Simulation summary

Q: What does r²SCAN+rVV10 give for an unsupported 6-cation-layer Hf₀.₅Zr₀.₅O₂ (001) slab cleaved from the antipolar Pbca phase (Miller indices for a 10.0 × 5.2 × 5.1 Å cell, alternating Hf and Zr planes, unpassivated, 1 Sr_Hf + 1 V_O per 53 Å² cell, dopants in the surface cation layer) (remark: not checked against measurements)?
A: The mean CN_eff(Sr) is 3.9, the average Sr bond length is 2.448 Å, the mean QTAIM charge of Sr is 1.66 e, the minimum distance r_min from Sr to the O vacancy site is 2.33 Å and the bond-vector change averaged over bonds far from the dopants is 0.03 Å.